Simulation summary

V3TaNb2C6 (space group No. 2), tungsten replacing niobium, substituted fraction x = 1/4; DFT-r2SCAN; N(E) within ~0.4 eV of EF 0.420 states/eV per atom
VW2B2 (space group No. 127); MS0; N(E) within ~0.4 eV of EF 0.407 states/eV per atom
Ba3Sr3AgZn2 (space group No. 157); DFT-PBEsol; N(E) within ~0.4 eV of EF 1.183 states/eV per atom
LiIrF6 (space group No. 148), calcium replacing lithium, substituted fraction x = 1/4; DFT-r2SCAN (remark: doubtful: the run may have ended in a false, metastable or unconverged electronic or spin state); N(E) within ~0.4 eV of EF 0.341 states/eV per atom; spin polarization P close to the Fermi level -98.04 %
Ru4IrNiAl6 (space group P4mm), neutral Ru vacancy (site 4 of 4), 48-atom cell; DFT-HSE06; N(E) within ~0.4 eV of EF 0.350 states/eV per atom
Ti2W7 (space group No. 164), tantalum replacing tungsten (next to 4 Ti and 10 W), substituted fraction x = 1/28; DFT-HSE06; N(E) within ~0.4 eV of EF 0.594 states/eV per atom
LaNiSb2 (space group P4/nmm), neutral Sb-on-Ni antisite, 32-atom cell; DFT (LDA); N(E) within ~0.4 eV of EF 0.563 states/eV per atom
Hf2Si (space group No. 140), niobium replacing hafnium, substituted fraction x = 1/16; DFT-HSE06; N(E) within ~0.4 eV of EF 0.297 states/eV per atom